Simulation summary

Calculations on the aqueous equilibrium [Cr(H2O)6]³⁺ + C3H3N2⁻ ⇌ [Cr(C3H4N2)(OH)(H2O)4]²⁺ + H2O (ligand, in any protonation state: imidazole) with r2SCAN-D4/SMD//B3LYP-D4 with 12 explicit outer waters (remark: the same calculation in ωB97M-V/SMD missed its lab check; the method's mean absolute error on like measurements is 1.9 log units) yield a base-10 logarithm of the binding constant K at 25 °C of 16.0. With PBE0-D3(BJ)/SMD//B3LYP-D4 with no outer waters, we obtain for [Ni(H2O)6]²⁺(aq) + N2H4(aq) ⇌ [Ni(N2H4)(H2O)5]²⁺(aq) + H2O (ligand, in any protonation state: hydrazine) (remark: the same calculation in ωB97M-V/SMD missed its lab check; the method's mean absolute error on like measurements is 8.8 log units) a base-10 logarithm of the binding constant K at 25 °C of 7.0. With ωB97M-V/C-PCM//B3LYP-D4 with no outer waters, we obtain for the reaction [Pt(H2O)4]²⁺ + C2H4NO2⁻ ⇌ [Pt(C2H4NO2)(H2O)2]⁺ + 2 H2O in aqueous solution (ligand, in any protonation state: glycinate) (remark: the same calculation in ωB97M-V/SMD missed its lab check) a base-10 logarithm of the binding constant K at 25 °C of 39.5. Calculations on the aqueous equilibrium [Al(H2O)6]³⁺ + CO3²⁻ ⇌ [Al(HCO3)(OH)(H2O)4]⁺ + H2O (ligand, in any protonation state: carbonate) with PBE0-D3(BJ)/SMD//B3LYP-D4 with 12 explicit outer waters (remark: the same calculation in ωB97M-V/SMD missed its lab check; the method's mean absolute error on like measurements is 2.2 log units) yield a base-10 logarithm of the binding constant K at 25 °C of 10.0. Calculations on the aqueous equilibrium [Cu(NH3)3]⁺ + NH3 ⇌ [Cu(NH3)4]⁺ with PBE0-D3(BJ)/SMD//B3LYP-D4 with no outer waters (remark: the same calculation in ωB97M-V/SMD missed its lab check; the method's mean absolute error on like measurements is 8.8 log units) yield a base-10 logarithm of the binding constant K at 25 °C of -1.6. With PBE0-D3(BJ)/SMD//B3LYP-D4 with no outer waters, we obtain for [Co(NH3)(H2O)5]²⁺(aq) + NH3(aq) ⇌ [Co(NH3)2(H2O)4]²⁺(aq) + H2O (remark: the same calculation in ωB97M-V/SMD missed its lab check; the method's mean absolute error on like measurements is 8.8 log units) a base-10 logarithm of the binding constant K at 25 °C of 4.5. Calculations on the reaction [Fe(H2O)6]³⁺ + C2H3O3⁻ ⇌ [Fe(C2H3O3)(H2O)4]²⁺ + 2 H2O in aqueous solution (ligand, in any protonation state: glycolate) with ωB97M-V/C-PCM//B3LYP-D4 with no outer waters (remark: the same calculation in ωB97M-V/SMD missed its lab check) yield a base-10 logarithm of the binding constant K at 25 °C of 23.1. Calculations on ligand substitution in water (C4H4O5²⁻ + [Ga(H2O)6]³⁺ ⇌ [Ga(C4H4O5)(H2O)3]⁺ + 3 H2O) (ligand, in any protonation state: L-malate) with ωB97M-V/SMD//B3LYP-D4 with 12 explicit outer waters (remark: this method missed its lab check; the method's mean absolute error on like measurements is 1.8 log units) yield a base-10 logarithm of the binding constant K at 25 °C of 8.3 and a standard Gibbs energy of reaction (Δ_rG°) at 25 °C of -47.6 kJ/mol. Calculations on the reaction [Cu(H2O)6]²⁺ + CH3S⁻ ⇌ [Cu(CH3S)(H2O)4]⁺ + 2 H2O in aqueous solution (ligand, in any protonation state: methanethiolate) with ωB97M-V/SMD//B3LYP-D4 with 12 explicit outer waters (remark: this method missed its lab check; the method's mean absolute error on like measurements is 1.8 log units; a structure keeps a stray imaginary mode) yield a base-10 logarithm of the binding constant K at 25 °C of 10.1 and a standard Gibbs energy of reaction (Δ_rG°) at 25 °C of -57.5 kJ/mol. With r2SCAN-D4/SMD//B3LYP-D4 with 12 explicit outer waters, we obtain for the reaction [Sn(H2O)5]²⁺ + CH2N5⁻ ⇌ [Sn(CH3N5)(OH)(H2O)2]⁺ + 2 H2O in aqueous solution (ligand, in any protonation state: 5-aminotetrazolate) (remark: the same calculation in ωB97M-V/SMD missed its lab check; the method's mean absolute error on like measurements is 1.9 log units) a base-10 logarithm of the binding constant K at 25 °C of 0.7. With ωB97M-V/SMD//B3LYP-D4 with 12 explicit outer waters, we obtain for the aqueous equilibrium [La(H2O)9]³⁺ + C2H3O2⁻ ⇌ [La(C2H3O2)(H2O)8]²⁺ + H2O (ligand, in any protonation state: acetate) (remark: this method missed its lab check; the method's mean absolute error on like measurements is 1.8 log units) a base-10 logarithm of the binding constant K at 25 °C of 1.2 and a standard Gibbs energy of reaction (Δ_rG°) at 25 °C of -6.8 kJ/mol. Calculations on the aqueous equilibrium [Pd(H2O)4]²⁺ + CH2N5⁻ ⇌ [Pd(CH3N5)(OH)(H2O)2]⁺ + H2O (ligand, in any protonation state: 5-aminotetrazolate) with ωB97M-V/SMD//B3LYP-D4 with 12 explicit outer waters plus a DLPNO-CCSD(T) correction found without them (remark: the same calculation in ωB97M-V/SMD missed its lab check; the method's mean absolute error on like measurements is 2.3 log units; a structure keeps a stray imaginary mode) yield a base-10 logarithm of the binding constant K at 25 °C of 9.3. Calculations on [FeCl5(H2O)]²⁻(aq) + Cl⁻(aq) ⇌ [FeCl6]³⁻(aq) + H2O with LC-ωPBE-D3(BJ)/SMD//B3LYP-D4 with no outer waters (remark: the same calculation in ωB97M-V/SMD missed its lab check; the method's mean absolute error on like measurements is 8.8 log units) yield a base-10 logarithm of the binding constant K at 25 °C of -4.9. Calculations on the aqueous equilibrium [Cu(NH3)2]⁺ + NH3 + H2O ⇌ [Cu(NH3)3(H2O)]⁺ with PBE0-D3(BJ)/SMD//B3LYP-D4 with 12 explicit outer waters (remark: the same calculation in ωB97M-V/SMD missed its lab check; the method's mean absolute error on like measurements is 2.2 log units) yield a base-10 logarithm of the binding constant K at 25 °C of 0.0. Calculations on ligand substitution in water (C2O4²⁻ + [Sc(H2O)7]³⁺ ⇌ [Sc(C2O4)(H2O)5]⁺ + 2 H2O) (ligand, in any protonation state: oxalate) with PBE0-D3(BJ)/SMD//B3LYP-D4 with 12 explicit outer waters (remark: the same calculation in ωB97M-V/SMD missed its lab check; the method's mean absolute error on like measurements is 2.2 log units) yield a base-10 logarithm of the binding constant K at 25 °C of 14.2. Calculations on the reaction [Al(H2O)6]³⁺ + H3SiO4⁻ ⇌ [Al(H3SiO4)(H2O)5]²⁺ + H2O in aqueous solution (ligand, in any protonation state: silicate) with ωB97M-V/C-PCM//B3LYP-D4 with no outer waters (remark: the same calculation in ωB97M-V/SMD missed its lab check) yield a base-10 logarithm of the binding constant K at 25 °C of 30.3. With PBE0-D3(BJ)/SMD//B3LYP-D4 with 12 explicit outer waters, we obtain for [Zn(NH3)2(H2O)4]²⁺(aq) + NH3(aq) ⇌ [Zn(NH3)3(H2O)3]²⁺(aq) + H2O (remark: the same calculation in ωB97M-V/SMD missed its lab check; the method's mean absolute error on like measurements is 2.2 log units) a base-10 logarithm of the binding constant K at 25 °C of 2.3. With r2SCAN-D4/SMD//B3LYP-D4 with 12 explicit outer waters, we obtain for the aqueous equilibrium [Zn(H2O)6]²⁺ + CHO2⁻ ⇌ [Zn(CHO2)(H2O)5]⁺ + H2O (ligand, in any protonation state: formate) (remark: the same calculation in ωB97M-V/SMD missed its lab check; the method's mean absolute error on like measurements is 1.9 log units) a base-10 logarithm of the binding constant K at 25 °C of 2.9. Calculations on the aqueous equilibrium [Cu(H2O)6]²⁺ + C2H6O2 ⇌ [Cu(C2H6O2)(H2O)5]²⁺ + H2O (ligand, in any protonation state: ethylene glycol) with ωB97M-V/C-PCM//B3LYP-D4 with no outer waters (remark: the same calculation in ωB97M-V/SMD missed its lab check) yield a base-10 logarithm of the binding constant K at 25 °C of 0.7. Calculations on the aqueous equilibrium [Zn(H2O)6]²⁺ + C2H4NO2⁻ ⇌ [Zn(C2H4NO2)(H2O)4]⁺ + 2 H2O (ligand, in any protonation state: glycinate) with DLPNO-CCSD(T)/CBS//B3LYP-D4 plus ωB97M-V/SMD solvation with no outer waters (remark: the same calculation in ωB97M-V/SMD missed its lab check; the method's mean absolute error on like measurements is 9.5 log units) yield a base-10 logarithm of the binding constant K at 25 °C of 13.8. With PBE0-D3(BJ)/SMD//B3LYP-D4 with 12 explicit outer waters, we obtain for [Hg(H2O)6]²⁺(aq) + C3H4N2(aq) ⇌ [Hg(C3H4N2)(H2O)5]²⁺(aq) + H2O (ligand, in any protonation state: pyrazole) (remark: the same calculation in ωB97M-V/SMD missed its lab check; the method's mean absolute error on like measurements is 2.2 log units) a base-10 logarithm of the binding constant K at 25 °C of 5.8. With ωB97M-V/SMD//B3LYP-D4 with 12 explicit outer waters, we obtain for [In(H2O)6]³⁺(aq) + CH4N2S(aq) ⇌ [In(CH4N2S)(H2O)5]³⁺(aq) + H2O (ligand, in any protonation state: thiourea) (remark: this method missed its lab check; the method's mean absolute error on like measurements is 1.8 log units; a structure keeps a stray imaginary mode) a base-10 logarithm of the binding constant K at 25 °C of 1.2 and a standard Gibbs energy of reaction (Δ_rG°) at 25 °C of -7.0 kJ/mol. With PBE0-D3(BJ)/SMD//B3LYP-D4 with 12 explicit outer waters, we obtain for the ligand exchange [Cu(C2H7NO)(H2O)]⁺ + C2H7NO → [Cu(C2H7NO)2]⁺ + H2O in water (ligand, in any protonation state: ethanolamine) (remark: the same calculation in ωB97M-V/SMD missed its lab check; the method's mean absolute error on like measurements is 2.2 log units) a base-10 logarithm of the binding constant K at 25 °C of 5.9. Calculations on the displacement of H2O from neutral [SiF4(H2O)2] by F⁻ in water to give the [SiF5(H2O)]⁻ anion with LC-ωPBE-D3(BJ)/SMD//B3LYP-D4 with no outer waters (remark: the same calculation in ωB97M-V/SMD missed its lab check; the method's mean absolute error on like measurements is 8.8 log units) yield a base-10 logarithm of the binding constant K at 25 °C of 20.9.